Within r2SCAN+rVV10, MgI2 on WSeS is found to have a binding energy per unit area of 12.3 meV/Å^2, a d_interlayer of 3.54 angstrom and a dipole-induced potential step at the interface of -0.103 eV.